DFT results

When the (010) surface of Pt2B in Fddd (10.7 Å film) is calculated with r2SCAN+SOC, the computed band gap is 0.00 eV. We ran HSE06 hybrid DFT on cubic Pd₃Al in Pm3̄m and found that its computed band gap is 0.00 eV.